Simulation summary

Task: estimate the HSE06 result for L12 Fe3Ge (-0.8% (001) biaxial strain).
Answer: lowest zone-center optical phonon frequency (negative if imaginary) 192.2 cm^-1